Simulation summary

r2SCAN run on Ti8Hg6PbSrO24(02-21) slab (space group R-3) finished: E_surf = 1.07 J/m^2
r2SCAN run on Nb2BSe (space group P63/mmc), (0001) surface finished: E_surf = 1.17 J/m^2
r2SCAN+rVV10 run on Al2GaSi2As3(10-10) slab (space group P6_3mc) finished: E_surf = 1.17 J/m^2
r2SCAN run on Au3SbS3(10-11) slab (space group R3c) finished: E_surf = 0.47 J/m^2
r2SCAN run on mercury cadmium sulfide Hg5CdS6 (space group C2), (11-1) surface (remark: may be polar) finished: E_surf = 0.29 J/m^2
r2SCAN run on intermetallic Li3NiIr5Zn(001) slab (space group Amm2), non-spin-polarized finished: E_surf = 1.58 J/m^2
r2SCAN run on lithium germanide LiGe (space group I4_1/amd), (114) surface (remark: perhaps lowered by a distortion) finished: E_surf = 0.25 J/m^2
r2SCAN run on TaTlO3F2(100) slab (space group Cc) (remark: may be polar) finished: E_surf = 0.59 J/m^2